First-principles data

* amorphous InGaZnO4 of low density (4.75 g/cm³), O atom (bonded to 1 In, 1 Ga and 2 Zn at 1.93 to 2.16 Å), defect-free, quenched sample 5: LAK on r²SCAN geometries (remark: such values missed their lab check; a learned potential made the glass) ¹⁷O C_Q -2.63 MHz
* bare Mo(110), trimethylgallium adsorbed on a full inhibitor layer of aniline (bound by aniline → C6H6N* + ½ H2; 2.6 per nm²), 1.54 nm² cell, gas at 10 Pa: transition-state theory on rev-vdW-DF2//r²SCAN+rVV10 (remark: not checked against measurements; with estimated vibrations) log₁₀ of the equilibrium fractional surface coverage of the undissociated molecule at 250 °C, reactions excluded -7.1
* amorphous Si3N4, surface groups: 4.3 NH2/nm² + 4.3 NH/nm², reaction N-H* + SiH4 → N-SiH3* + H2, 1.16 nm² supercell, gas pressure 10 Pa: transition-state theory on r²SCAN+rVV10 (remark: this method missed its lab check on sticking probabilities; its edge-sharing tetrahedra may be unusually reactive; one patch of a glass that a learned potential made; the saddle may be that of another motion; the slab has a lower form) log10 of the site-normalised net rate (s⁻¹) at 150 °C, parallel reactions not considered -13.1, log10 of the site-normalised net rate (s⁻¹) at 250 °C, parallel reactions not considered -10.4, log10 of the site-normalised net rate (s⁻¹) at 350 °C, parallel reactions not considered -8.6, log10 of the site-normalised net rate (s⁻¹) at 450 °C, parallel reactions not considered -7.3
* low-cristobalite SiO2 (101) facet terminated by single silanols at 4.9/nm², Zr atom (in C8H26N4Zr; bonded to 4 N, and to 2 O of the surface) of reacted Zr(NMe2)4 (turned into C8H26N4Zr (with H2 from the slab, on O)), at a coverage of 0.61/nm²: HSE06 ΔSCF on r²SCAN+rVV10 geometries (remark: its lab check passed, but had no case like this; its calibration, in a metal, may not carry over; other products may be lower; less sure for a transition metal in a compound) Zr 3d5/2 core-electron binding energy (CEBE) from the adsorbate-free substrate's vacuum level on a scale anchored to one measured line 186.98 eV
* tetragonal strontium titanium trioxide (space group I4/mcm), Ti vacancy, charge -4, atom: Ti with 6 O at 1.78 to 2.05 Å, 3.9 Å from the defect: r²SCAN ΔSCF (remark: such values missed their lab check, which had only other elements) Ti 2p core-level binding energy shift from the defect-free crystal -0.46 eV, Ti 2p initial-state CLS vs. defect-free bulk -0.66 eV, final-state contribution to the Ti 2p core-level shift relative to the perfect crystal 0.20 eV
* polar o-Hf0.5Zr0.5O2 with 12.5% of the cations replaced by Sc and 3.12% of the O sites left vacant as compensation, single-domain (111) epitaxial film at -2% in-plane biaxial strain, single Hf14Zr14Sc4O62 SQS, 1 ∥ long axis, 3 ∥ polarization defined relative to the fluorite phase: r2SCAN (remark: not checked against measurements; the polar phase is strongly distorted; functionals disagree widely) piezoelectric coefficient e33 -0.06 C/m2
* Ru monomer on a monolayer of Co strained pseudomorphically to Rh(111): PBEsol (remark: it's partly embedded in the top layer; functionals disagree on its spin; the added element's arrangement is assumed) place-exchange energy with a surface atom -0.248 eV
* reaction Ni(iPr-dad)2(g) + 1/2 Si2H6(g) → NiSi(s) + 10/3 CH3CHCH2(g) + 2 CH3CN(g) + 2 HCN(g) + 7/2 H2(g), iPr-dad: 1,4-diisopropyl-1,4-diazabutadiene: r²SCAN+rVV10//rev-vdW-DF2 (remark: this method missed its lab check, putting depositions too far uphill) electronic reaction energy ΔEr 6.31 eV, Gibbs free energy of reaction at 200 °C and 1 bar partial pressure of each gas -1.90 eV, Gibbs free energy of reaction at 300 °C and 1 bar partial pressure of each gas -3.38 eV, Gibbs free energy of reaction at 400 °C and 1 bar partial pressure of each gas -4.87 eV
* H_i near the a-Al2O3/a-InGa3Zn2O8 interface, d = 5.5 Å from interface 2 into a-InGa3Zn2O8, bonding: 1 O (q = +1), 2 Ga (q = -1): TASK (remark: one site in one model; a metastable level in HSE06; the glass itself may hold the carrier; the same calculation in HSE06 missed its lab check) (0/-1) charge transition level above the VBM of amorphous InGa3Zn2O8 0.65 eV
* fluorinated β-Ga2O3(010) with 11.6 F/nm², ligand transfer F* + GaCl3 → Cl* + GaFCl2, which hands Cl to a top Ga atom (originally bonded to 3 F and 2 O), simulation cell with a 1.37 nm² cross-section parallel to the surface: r²SCAN+rVV10 (remark: the surface is metastable, as it has a lower form) ZPE correction to Ea (from the adsorbed state) -0.02 eV, zero-point energy correction to the transition-state energy, relative to the separated reactants 0.02 eV, zero-point vibrational energy correction to the adsorption energy before reaction 0.04 eV
* α-AlF3(11-20), reaction Al(NH3)* + 3 F* → Al vacancy + AlF3(NH3)(g) at a top Al atom (originally bonded to 5 F), simulation cell with a 1.39 nm² cross-section parallel to the surface: ωB97M-V//r²SCAN+rVV10 (remark: not checked against measurements) E_des(etch product) 4.42 eV
* gas-phase reaction Al(OEt)3 + H2S → Al(OEt)2(SH) + EtOH: ωB97M(2)//PBE0-D3(BJ) (remark: not checked against measurements; the saddle lies below the separated products; the reactants first form a complex; the barrier from the reactants' complex may be much higher) one-step enthalpic barrier at 298 K, measured from the isolated reactants -19.7 kJ mol⁻¹
* LuCoC2 (space group Amm2), axes a < b < c: RPBE + Boltzmann transport with electron-phonon scattering (remark: the same calculation in r2SCAN missed its lab check on Hall coefficients for a constant mean free path; so anisotropic that a polycrystal's value can lie far from the mean) ordinary Hall effect (OHE) coefficient in a weak a-axis magnetic field at 295 K (negative for electrons) 6.25 ×10⁻¹⁰ m³/C, normal Hall coefficient at 295 K (low field along b, negative for n-type conduction) -0.438 ×10⁻¹⁰ m³/C, ordinary part of the weak-field Hall coefficient at 295 K for H//c (RH < 0 if electron-like) -4.19 ×10⁻¹⁰ m³/C, ordinary Hall coefficient R0 in the weak-field limit at 295 K, averaged over directions (negative for electron-like carriers) 0.541 ×10⁻¹⁰ m³/C
* gas-phase dissociative ionization e⁻ + Se(OH)(OiPr) → Se(OH)⁺ + OiPr + 2 e⁻: PBE0-D3(BJ)//ωB97X-D3(BJ) (remark: not checked against measurements) Eth (thermochemical, 0 K) 11.48 eV
* reaction AlCpCl* → AlCl* + (Cp)* on Al/Ni-terminated NiAl(110): harmonic transition-state theory on rev-vdW-DF2 (remark: this method missed its lab check on barriers) log10 of the forward rate constant in s⁻¹ at 200 °C 8.3, log10 of the forward rate constant in s⁻¹ at 300 °C 8.9, log10 of the forward rate constant in s⁻¹ at 400 °C 9.4, base-10 logarithm of the per-site reverse rate constant in s⁻¹ at 300 °C and unit coverages 10.8
* 5-layer stack of MoS2 in AbA CaC BcB CbC BcB stacking, site order: bottom to top, uppercase = anion: rev-vdW-DF2 with spin-orbit coupling (remark: not checked against measurements) vacuum-aligned CBM at fractional position 0.53 along Γ→K (top-side vacuum reference) -4.592 eV, layer-projected weight of the conduction band minimum (CBM) on layer 1 from the bottom 3 %, layer-projected weight of the conduction band minimum (CBM) on layer 2 from the bottom 13 %, layer-projected weight of the conduction band minimum (CBM) on layer 3 from the bottom 37 %, layer-projected weight of the conduction band minimum (CBM) on layer 4 from the bottom 32 %, layer-projected weight of the conduction band minimum (CBM) on layer 5 from the bottom 15 %